Simulation summary

## a-HfO2 (6.7 OH/nm²), reaction O-H* + Hf(OtBu)4 → O-Hf(OtBu)3* + tBuOH (Hf(OtBu)4 = tetrakis(tert-butoxo)hafnium), surface cell area 2.39 nm², p = 10 Pa
transition-state theory on ωB97M-V//r2SCAN+rVV10 results
remark: r2SCAN+rVV10 missed its lab check on sticking probabilities; one patch of a glass that a learned potential made
activation energy for reaction out of the adsorbed state from the Arrhenius equation at 250 °C: 0.47 eV
decadic logarithm of the rate coefficient in s⁻¹ for reaction out of the adsorbed state at 250 °C: 8.8
base-10 logarithm of the reactive sticking coefficient, 250 °C: 0.0

## low-density amorphous InGaZnO4 (4.75 g/cm³), Zn atom (bonded to 4 O at 1.89 to 2.09 Å), sample 7, generated by quenching, no defect introduced
HSE06 on r2SCAN geometries results
remark: such values missed their lab check; a learned potential made the glass
C_Q (e²qQ/h) of ⁶⁷Zn: 24.8 MHz

## coincidence interface of Rh(111) with N-terminated wurtzite AlN(000-1), coincidence-site match of 4:3 surface cells, θ = 30°, AlN strain -0.1%, -0.1%
RPBE results
remark: not checked against measurements; an idealized interface
energy per unit area to cleave the Rh just behind its interfacial layer: 3.40 J/m2

## amorphous ternary oxide containing indium and zinc in a mole ratio of 1 to 1, Zn atom (bonded to 5 O; 3.79 Å from the defect) at an O vacancy holding two H (charge +2; as one H on metal and a hydroxyl; the missing O was bonded to 3 In and 1 Zn; nearest metals Zn at 1.9 Å, In at 2.2 Å, In at 2.2 Å, In at 2.7 Å and Zn at 3.3 Å)
r²SCAN results
remark: such values missed their lab check; a learned potential made the glass; the structure isn't a minimum in HSE06
C_Q (e²qQ/h) of ⁶⁷Zn: -16.5 MHz
electric field gradient asymmetry parameter: 0.38